Computed values

Compound; System; Functional; Result
product complex of the gas-phase silylation Cu(Me-amd) + SiH4 → Cu(SiH3) + HMe-amd; "singlet; HMe-amd: N,N'-dimethylacetamidine, Me-amd: N,N'-dimethylacetamidinate"; ωB97X-D3(BJ); "Cu-N bond length (bond that breaks during the reaction) 1.97 Å; Mayer bond order of the Cu–N bond broken in the reaction 0.50; H-Si bond length (bond that breaks during the reaction) 6.19 Å; Mayer bond order of the H–Si bond broken in the reaction 0.00; separation of the copper and silicon atoms between which the reaction forms a bond 2.27 Å; Mayer bond order (MBO) of the Cu–Si bond created during the reaction 0.99"
gaseous Cu(dmap)2; dmap: 1-dimethylamino-2-propoxide; PBE0-D3(BJ); "Cu–N(ligand) bond length at the Cu centre 2.059 Å; Cu–O(ligand) bond length at the Cu centre 1.862 Å; intrinsic atomic orbital (IAO) charge on the central Cu 1.18 e; Bader charge on the central Cu 1.10 e"
transition state of the gas-phase ligand exchange Cu(iPr-amd) + Al(CH3)2Cl → CuCl + Al(iPr-amd)(CH3)2; "singlet path, step 2 of 2; iPr-amd: N,N'-diisopropylacetamidinate"; ωB97X-D3(BJ); "Cu-N bond length (bond that breaks during the reaction) 1.91 Å; Mayer bond order of the Cu–N bond broken in the reaction 0.56; Al-Cl bond length (bond that breaks during the reaction) 4.01 Å; Mayer bond order of the Al–Cl bond broken in the reaction 0.00; separation of the copper and chlorine atoms between which the reaction forms a bond 2.10 Å; Mayer bond order (MBO) of the Cu–Cl bond created during the reaction 0.98"
gaseous Cu(NH2)(acac)⁻; singlet, anion of: (acetylacetonato)(amido)copper; ωB97X-D3(BJ); "Cu-N internuclear distance 1.873 Å; minimum Cu–O distance between central atom and ligand 1.937 Å; maximum centre-to-ligand Cu–O distance 2.455 Å; smallest N–Cu–O bond angle 110 degrees; maximum N-Cu-O angle 166 degrees; angle O-Cu-O 84 degrees"
reactant complex of the gas-phase ligand exchange Cu(iPr-amd) + BH3 → CuH + BH2N(C(CH3)(NCH(CH3)2))(CH(CH3)2); "singlet; iPr-amd: N,N'-diisopropylacetamidinate"; ωB97X-D3(BJ); "Cu-N bond length (bond that breaks during the reaction) 1.94 Å; Mayer bond order of the Cu–N bond broken in the reaction 1.07; B-H bond length (bond that breaks during the reaction) 1.32 Å; Mayer bond order of the B–H bond broken in the reaction 0.53; separation of the copper and hydrogen atoms between which the reaction forms a bond 1.61 Å; Mayer bond order (MBO) of the Cu–H bond created during the reaction 0.41"
product complex of the gas-phase protolysis Cu(iPr-amd) + CH3OH → Cu(CH3O) + HiPr-amd; "singlet; HiPr-amd: N,N'-diisopropylacetamidine, iPr-amd: N,N'-diisopropylacetamidinate"; ωB97X-D3(BJ); "Cu-N bond length (bond that breaks during the reaction) 1.91 Å; Mayer bond order of the Cu–N bond broken in the reaction 0.60; H-O bond length (bond that breaks during the reaction) 5.52 Å; Mayer bond order of the H–O bond broken in the reaction 0.00; separation of the copper and oxygen atoms between which the reaction forms a bond 1.81 Å; Mayer bond order (MBO) of the Cu–O bond created during the reaction 0.86"
gaseous Cu(NMe2); -; PBE0-D3(BJ); "coordination bond length Cu-N, central atom to ligand 1.811 Å; IAO charge on the central Cu 0.46 e; Bader charge of the central Cu atom 0.41 e"
gas-phase protolysis Cu(Me-amd) + HCOOH → Cu(HCOO) + HMe-amd; HMe-amd: N,N'-dimethylacetamidine, Me-amd: N,N'-dimethylacetamidinate; ωB97X-D3(BJ); "internuclear separation of the reacting Cu–N bond in the first reactant 2.03 Å; MBO(Cu–N) for the reacting bond in the first reactant 0.94; Hirshfeld charge of Cu in the first reactant 0.38 e; reacting H-O bond distance in reactant 2 0.97 Å; MBO of the reacting H–O bond in reactant 2 0.95"
reactant complex of the gas-phase silylation Cu(Me-amd) + SiH4 → Cu(SiH3) + HMe-amd; "singlet; HMe-amd: N,N'-dimethylacetamidine, Me-amd: N,N'-dimethylacetamidinate"; ωB97X-D3(BJ); "Cu-N bond length (bond that breaks during the reaction) 1.99 Å; Mayer bond order of the Cu–N bond broken in the reaction 1.00; H-Si bond length (bond that breaks during the reaction) 1.63 Å; Mayer bond order of the H–Si bond broken in the reaction 0.51; separation of the copper and silicon atoms between which the reaction forms a bond 2.32 Å; Mayer bond order (MBO) of the Cu–Si bond created during the reaction 0.57"
gaseous Cu(NMe2)⁻; doublet, anion of: (dimethylamido)copper; ωB97X-D3(BJ); Cu-N internuclear distance 1.901 Å
product complex of the gas-phase protolysis Cu(Me-amd) + HCOOH → Cu(HCOO) + HMe-amd; "singlet; HMe-amd: N,N'-dimethylacetamidine, Me-amd: N,N'-dimethylacetamidinate"; ωB97X-D3(BJ); "Cu-N bond length (bond that breaks during the reaction) 1.90 Å; Mayer bond order of the Cu–N bond broken in the reaction 0.66; H-O bond length (bond that breaks during the reaction) 1.88 Å; Mayer bond order of the H–O bond broken in the reaction 0.14; separation of the copper and oxygen atoms between which the reaction forms a bond 1.89 Å; Mayer bond order (MBO) of the Cu–O bond created during the reaction 0.68"
intermediate of the gas-phase ligand exchange Cu(Me-amd) + AlCl3 → CuCl + Al(Me-amd)Cl2; "singlet, with both the old and the new bonds; Me-amd: N,N'-dimethylacetamidinate"; ωB97X-D3(BJ); "Cu-N bond length (bond that breaks during the reaction) 1.91 Å; Mayer bond order of the Cu–N bond broken in the reaction 0.62; Al-Cl bond length (bond that breaks during the reaction) 2.26 Å; Mayer bond order of the Al–Cl bond broken in the reaction 0.71; separation of the copper and chlorine atoms between which the reaction forms a bond 2.21 Å; Mayer bond order (MBO) of the Cu–Cl bond created during the reaction 0.60"
gaseous Cu(nacnac)(C2H4); nacnac: N,N'-dimethyl-2,4-pentanediiminato; PBE0-D3(BJ); "coordination bond length Cu-N, central atom to ligand 1.914 Å; coordination bond length Cu-C, central atom to ligand 1.969 Å; IAO charge on the central Cu 0.93 e; Bader charge of the central Cu atom 0.71 e"
transition state of the gas-phase protolysis Cu(iPr-amd) + CH3OH → Cu(CH3O) + HiPr-amd; "singlet path; HiPr-amd: N,N'-diisopropylacetamidine, iPr-amd: N,N'-diisopropylacetamidinate"; ωB97X-D3(BJ); "r(Cu–N) for the bond being broken 1.90 Å; Mayer bond order of the scissile copper–nitrogen bond 0.67; r(H–O) for the bond being broken 1.14 Å; Mayer bond order of the scissile hydrogen–oxygen bond 0.64; d(Cu–O) of the forming bond 1.96 Å; Mayer bond order of the forming Cu-O bond 0.46"
gaseous Cu(acnac)2; acnac: 4-methylamino-3-penten-2-onato; PBE0-D3(BJ); "coordination bond length Cu-N, central atom to ligand 1.957 Å; coordination bond length Cu-O, central atom to ligand 1.920 Å; IAO charge on the central Cu 1.23 e; Bader charge of the central Cu atom 1.16 e"
gas-phase ligand exchange Cu(Me-amd) + Al(CH3)3 → Cu(CH3) + Al(Me-amd)(CH3)2; Me-amd: N,N'-dimethylacetamidinate; ωB97X-D3(BJ); "internuclear separation of the reacting Cu–N bond in the first reactant 2.03 Å; MBO(Cu–N) for the reacting bond in the first reactant 0.94; Hirshfeld charge of Cu in the first reactant 0.38 e; reacting Al-C bond distance in reactant 2 1.96 Å; MBO of the reacting Al–C bond in reactant 2 1.05; q_Hirshfeld(Al) in reactant 2 0.59 e"
reactant complex of the gas-phase ligand exchange Cu(iPr-amd) + SiH2Cl2 → CuCl + SiH2ClN(C(CH3)(NCH(CH3)2))(CH(CH3)2); "singlet; iPr-amd: N,N'-diisopropylacetamidinate"; ωB97X-D3(BJ); "Cu-N bond length (bond that breaks during the reaction) 1.97 Å; Mayer bond order of the Cu–N bond broken in the reaction 1.06; Si-Cl bond length (bond that breaks during the reaction) 2.04 Å; Mayer bond order of the Si–Cl bond broken in the reaction 1.17; separation of the copper and chlorine atoms between which the reaction forms a bond 3.29 Å; Mayer bond order (MBO) of the Cu–Cl bond created during the reaction 0.02"
gas-phase ligand exchange Cu(Me-amd) + SiH3N(CH3)2 → Cu(N(CH3)2) + SiH3N(C(CH3)(NCH3))(CH3); Me-amd: N,N'-dimethylacetamidinate; ωB97X-D3(BJ); "r_Cu–N (new bond in product 1) 1.83 Å; Mayer bond index for the Cu-N bond formed in the first product 0.94; Hirshfeld charge of Cu in the first product 0.36 e; Si-N distance (new bond, second product) 1.76 Å; Mayer bond order (MBO) of the newly formed Si–N bond in the second product 1.14; partial atomic charge of silicon in the second product (Hirshfeld method) 0.32 e"
gas-phase protolysis Cu(iPr-amd) + HCOOH → Cu(HCOO) + HiPr-amd; HiPr-amd: N,N'-diisopropylacetamidine, iPr-amd: N,N'-diisopropylacetamidinate; ωB97X-D3(BJ); "internuclear separation of the reacting Cu–N bond in the first reactant 2.02 Å; MBO(Cu–N) for the reacting bond in the first reactant 0.97; Hirshfeld charge of Cu in the first reactant 0.36 e; reacting H-O bond distance in reactant 2 0.97 Å; MBO of the reacting H–O bond in reactant 2 0.95"
the product complex of the gas-phase ligand exchange Cu(iPr-amd) + AlCl3 → CuCl + Al(iPr-amd)Cl2; "singlet; iPr-amd: N,N'-diisopropylacetamidinate"; ωB97X-D3(BJ); "Cu-N bond length (bond that breaks during the reaction) 2.89 Å; Mayer bond order of the Cu–N bond broken in the reaction 0.00; Al-Cl bond length (bond that breaks during the reaction) 4.62 Å; Mayer bond order of the Al–Cl bond broken in the reaction 0.00; separation of the copper and chlorine atoms between which the reaction forms a bond 2.12 Å; Mayer bond order (MBO) of the Cu–Cl bond created during the reaction 0.86"
product complex of the gas-phase ligand exchange Cu(Me-amd) + Si2H6 → CuH + CH3NC(CH3)N(CH3)SiH2SiH3; "singlet; Me-amd: N,N'-dimethylacetamidinate"; ωB97X-D3(BJ); "Cu-N bond length (bond that breaks during the reaction) 1.95 Å; Mayer bond order of the Cu–N bond broken in the reaction 0.49; Si-H bond length (bond that breaks during the reaction) 3.42 Å; Mayer bond order of the Si–H bond broken in the reaction 0.00; separation of the copper and hydrogen atoms between which the reaction forms a bond 1.52 Å; Mayer bond order (MBO) of the Cu–H bond created during the reaction 0.94"
gas-phase ligand exchange Cu(iPr-amd) + SiH3N(CH3)2 → Cu(N(CH3)2) + SiH3N(C(CH3)(NCH(CH3)2))(CH(CH3)2); iPr-amd: N,N'-diisopropylacetamidinate; ωB97X-D3(BJ); "r_Cu–N (new bond in product 1) 1.83 Å; Mayer bond index for the Cu-N bond formed in the first product 0.94; Hirshfeld charge of Cu in the first product 0.36 e; Si-N distance (new bond, second product) 1.77 Å; Mayer bond order (MBO) of the newly formed Si–N bond in the second product 1.14; partial atomic charge of silicon in the second product (Hirshfeld method) 0.31 e"
gaseous Cu(NHMe)⁻; doublet, anion of: (methylamido)copper; ωB97X-D3(BJ); Cu-N internuclear distance 1.903 Å
transition state of the gas-phase ligand exchange Cu(iPr-amd) + SiH3N(CH3)2 → Cu(N(CH3)2) + SiH3N(C(CH3)(NCH(CH3)2))(CH(CH3)2); "singlet path, step 1 of 2; iPr-amd: N,N'-diisopropylacetamidinate"; ωB97X-D3(BJ); "Cu-N bond length (bond that breaks during the reaction) 1.87 Å; Mayer bond order of the Cu–N bond broken in the reaction 0.72; Si-N bond length (bond that breaks during the reaction) 1.85 Å; Mayer bond order of the Si–N bond broken in the reaction 0.77; separation of the copper and nitrogen atoms between which the reaction forms a bond 1.95 Å; Mayer bond order (MBO) of the Cu–N bond created during the reaction 0.56"